Simulation summary

At the RPBE level, interstitial C at the Σ3 (112)[1-10] symmetric tilt grain boundary in fluorite CoSi2 (one impurity atom per 1.04 nm²) (remark: not checked against measurements; the fracture surfaces are metastable) shows a Δ(2γ_int) per solute atom in the Rice-Wang model, solute in the as-cleaved position (negative = embrittling) of -0.12 eV.
According to PBE0-D3(BJ), the gas-phase reaction SbH2(NEt2) → SbH2(NHEt) + C2H4 (remark: not checked against measurements) has a one-step enthalpic barrier at 298 K of 245.0 kJ/mol and a single-step entropy of the transition state relative to the reactants at 298 K and 1 bar of -1 J/(mol K).
At the DFT-LDA level, 3.12 cat.% Si-doped tetragonal ZrO2 (P42/nmc) with 1.56% uncompensated O vacancies per O site (fully relaxed, single Zr31SiO63 SQS) (remark: the same calculation in r2SCAN+rVV10 missed its lab check) shows a mean static dielectric constant at fixed strain of 33.2, a smallest principal component of the clamped static dielectric tensor of 26.6, an ε2^S (static, ε1^S ≤ ε2^S ≤ ε3^S, principal values) of 35.3 and a largest principal low-frequency dielectric constant, clamped (fixed strain) of 37.8.
According to r²SCAN, an In atom (bonded to 6 O; 3.78 Å from the defect) at interstitial H (charge -1; as H on metal; nearest metals In at 1.8 Å, Ga at 1.9 Å, Ga at 2.5 Å, Ga at 2.8 Å and In at 3.8 Å) in amorphous InGaZnO4 generated with a cooling rate of 3 K/ps (remark: such values missed their lab check, which had only other elements; a learned potential made the glass; usually not the lowest form at this charge; includes a lasting rearrangement of the glass) has a QCC C_Q for In-115 of -92 MHz and a η (EFG) of 0.10.
According to RPBE, C at the coincidence interface of Cu(111) with Ta-terminated WC-type TaN(0001) (one solute atom per 0.66 nm², matched at 4:3 surface cells, rotated by 30°, TaN strained by -0.6% and -0.6%) (remark: the same calculation in r2SCAN missed its lab check; an idealized interface, with no sites tried inside the TaN; the two sides sheared, so it depends on the coverage; the conductor would break within itself first) has a change in Griffith work of interfacial separation per solute atom (Rice-Wang, negative if embrittling), solute on the copper fracture surface of 1.83 eV.
At the RPBE//rev-vdW-DF2 level, SiHCl3* → SiHCl2* + Cl* on Mo(111) (remark: not checked against measurements) shows a ΔE of reaction with adsorbates at infinite separation of -2.65 eV.
At the RPBE//r2SCAN+rVV10 level, the etch step *OH + *OH → *O + H2O(g) (H2O forming from OH and a neighbouring OH; once the site has reacted with 2 HBr) on clean monoclinic ZrO2(-111) surface (A = 1.33 nm² per surface cell) (remark: not checked against measurements; the initial surface may have a lower form) shows an energy of reaction with the products at infinite separation of 1.85 eV and a reaction energy excluding product desorption of 0.82 eV.
According to ωB97M-V/SMD//B3LYP-D4, Si–Si bond rupture in aqueous medium with F⁻ as the etching species (silicon represented by the cluster SiH2(OH)–SiF3) (1 M etchant, 3 more waters treated explicitly, associative channel) (remark: this method missed its lab check; no saddle was found, so a constrained structure stands in for it) has an electronic energy change from the separated reactants to the third transition state, in which a new Si–O bond is formed of -80.8 kJ/mol.
At the transition-state theory on r2SCAN+rVV10 level, tricarbonyl(trimethylenemethane)ruthenium adsorbed on a full inhibitor layer of 1,2,4-triazole (bound by triazole → C2H3N3*; 3.8 per nm²) on Ru(0001) (clean surface) (A = 1.57 nm², P = 10 Pa) (remark: not checked against measurements; the adsorbed precursor has a lower state, perhaps behind a barrier; with estimated vibrations) shows a log10 of the equilibrium site occupancy (fraction of sites) by the intact molecule at 250 °C, neglecting reactions of -7.4.
According to HSE06 on r2SCAN geometries, a Ga atom (neighbours O at 1.81, 1.82 and 1.85 Å; nearest metal Zn at 3.08 Å; 2.2 Å from the defect) at an O vacancy (charge +1; the missing O was bonded to 2 Ga and 1 Zn; nearest metals Ga at 1.7 Å, Ga at 2.2 Å, Ga at 3.1 Å, Zn at 3.3 Å and Zn at 3.4 Å) in amorphous phase of In-Ga-Zn-O with 1:1:2 cation stoichiometry (remark: not checked against measurements; a learned potential made the glass; this method's Ga and In couplings were 30 to 70% too small in two measured radicals; the isotropic part lacks core polarization; this form is never the stable one in HSE06) has an isotropic component of the ⁶⁹Ga hyperfine coupling tensor of 641 MHz, a gallium-69 principal hyperfine value of least magnitude of 601 MHz, a principal value of A(⁶⁹Ga) with the second-largest magnitude of 603 MHz and a ⁶⁹Ga hyperfine principal value (largest in magnitude) of 719 MHz.
According to B2GP-PLYP-D3(BJ)//ωB97X-D3(BJ), the gas-phase dissociation OCH3 → HCHO + H (parent molecule: methoxy radical) (remark: not checked against measurements) has a bond cleavage energy at 0 K of 0.85 eV.
According to r2SCAN+rVV10//rev-vdW-DF2, the reaction Mo((CH3)3CN)2(N(CH3)2)2* → Mo(CH3C(CH2)(CH3)N)((CH3)3CN)(N(CH3)2)2* + H* on Si-terminated Mo3Si(110) (remark: this method puts whole depositions too far uphill) has a ΔE of reaction with adsorbates at infinite separation of -0.15 eV.
At the r2SCAN with half a core hole level, an O atom (neighbours Ga at 1.84 Å (which has 4 O), Ga at 1.93 Å (5 O), Zn at 2.04 Å (5 O)) in amorphous phase of In-Ga-Zn-O with 1:3:2 cation stoichiometry (quenched sample no. 1, free of defects, convolved with a 1 eV broadening function, energies calibrated on the observed peak of ZnO) (remark: such values missed their lab check; a learned potential made the glass) shows a 5th peak energy in O K-XANES (of 6 peaks) of 541.0 eV and a 6th peak energy in O K-XANES (of 6 peaks) of 543.2 eV.
According to HSE06 on r2SCAN geometries, an O atom (bonded to 4 In; 3.51 Å from the defect) at interstitial H (charge -1; as a hydroxyl; nearest metals Ga at 2.4 Å, In at 2.4 Å, In at 2.7 Å, Ga at 2.9 Å and In at 2.9 Å) in amorphous In-Ga-Zn oxide (In:Ga:Zn = 5:1:3) (remark: such values missed their lab check; a learned potential made the glass; the structure isn't a minimum in HSE06; metals trap two of the electrons, and in HSE06 such forms are almost never as stable as charge +1; includes a lasting rearrangement of the glass) has a ¹⁷O quadrupole coupling constant (C_Q) of 2.85 MHz.
At the r2SCAN-D4//ωB97X-D3(BJ) level, the electron-attachment-induced fragmentation of vapor-phase CHCl2Br into CHClBr⁻ and neutral Cl (remark: not checked against measurements) shows a thermochemical onset at 0 K of 1.62 eV.
According to r²SCAN, Si at the coincidence boundary between W (001) and TiN (001) (interfacial solute density of one atom per 0.80 nm², 8:9 surface cells in coincidence at 45°, TiN side strained by -0.2% and -0.2%) (remark: this method missed its lab check; an idealized interface, with no sites tried inside the TiN) has a change in Griffith work of interfacial separation per solute atom (Rice-Wang, negative if embrittling), solute on the tungsten fracture surface of -0.99 eV and a change in work of separation per area for cleavage that leaves the solute on tungsten of -0.20 J/m^2.
According to r2SCAN+rVV10, an interstitial fluorine atom (F_{i}) in AlAs4In3 (space group P-43m, No. 215) (ordered phase of the alloy) has a net atomic charge of F from Bader analysis, defect charge state +1 of -0.87 e and a net atomic charge of F from Bader analysis, defect charge state -1 of -0.94 e.
At the r²SCAN level, a Zn atom (bonded to 4 O; 2.98 Å from the defect) at an O vacancy holding one H (charge +1; as H on metal; the missing O was bonded to 1 In, 1 Ga and 2 Zn; nearest metals Ga at 1.7 Å, In at 2.2 Å, Zn at 2.9 Å, Zn at 3.0 Å and Zn at 3.0 Å) in amorphous phase of In-Ga-Zn-O with 3:1:2 cation stoichiometry (remark: not checked against measurements; a learned potential made the glass; includes a lasting rearrangement of the glass; without the cell's charged background, about 0.2 eV higher per unit of positive charge; with the core hole its sign may differ) shows a ΔEB(Zn 1s, initial state) with respect to the pristine-film Zn average of 0.11 eV and an initial-state zinc 1s core-electron binding energy minus that of the same atom without the defect of 0.18 eV.
According to r2SCAN+rVV10, a single Cu adatom at a close-packed step, with Ni in every second site of its edge, of Cu(100) (remark: the added element's arrangement is assumed) has a distance to the nearest Cu atom at the step's foot of 2.37 Å, a q_Bader at the step foot of 0.00 e and a Hirshfeld spin moment, absolute value, at the step's foot of 0.00 μB.
According to r²SCAN, Si-for-Ta substitution in amorphous Ta50Si20N30 (site average) (remark: not checked against measurements; a learned potential made the glass; some hops differ from the host atom's; some hops end in hardly any well; only 2 sites gave a value; sites were chosen for an easy hop of the host's atom) has an activation energy of the vacancy hop relative to that of Ta itself (difference in barriers minus vacancy binding) of -1.33 eV.
At the r2SCAN with HSE06 band edges + a polaron self-interaction correction level, an interstitial hydrogen atom (H_{i}) in rutile O2Ti (space group P42/mnm, No. 136) (remark: the host's gap is unsure; not checked against measurements) shows a charge-state transition level (+/0) referenced to the VBM of 3.21 eV and a donor ionization energy (+/0) of 0.16 eV.
At the transition-state theory on rev-vdW-DF2//r2SCAN+rVV10 level, the reaction [C6H5S]* + Ru(tmm)(CO)3 → [C6H5S]Ru(tmm)(CO)2* + CO (Ru(tmm)(CO)3 = tricarbonyl(trimethylenemethane)ruthenium) at a full inhibitor layer of benzenethiol (bound by PhSH → C6H5S* + ½ H2; 2.8 per nm²) on bare TiN(100) (1.78 nm² cell, gas at 10 Pa) (remark: not checked against measurements; a higher saddle may lie on the way; a spectator ligand has slipped on or left its metal; an unconfirmed saddle; its electronic state is in doubt; the separated products may be too high; with estimated vibrations) shows a log10 of the net turnover frequency in s⁻¹ at 150 °C, neglecting competing reactions of -15.5, a log10 of the net turnover frequency in s⁻¹ at 250 °C, neglecting competing reactions of -13.0 and a log10 of the net turnover frequency in s⁻¹ at 350 °C, neglecting competing reactions of -11.3.
According to PBEsol with a finer k-mesh on r2SCAN+rVV10 geometries, the short-circuited Ni/o-Hf0.5Zr0.5O2/Ni heterostructure (polar Pca2_1 phase, all layers (001)-oriented) (single-domain ordered-alloy film of 8 cation layers, abrupt interfaces, fcc-Ni coherently strained to the film, cubic fluorite as the polarization reference) (remark: the same calculation in r2SCAN+rVV10 missed its lab check; includes any change in the interface's bonding) has an n-type SBH difference between polarization states (away from minus toward the electrode) of -0.16 eV.
According to DD-RSH-CAM, tantalum on the aluminum site (TaAl) in α-Al2O3 (remark: a charge may not be stable; a further charge may be stable) has a lowest value of q among the stable charge states of -4 e.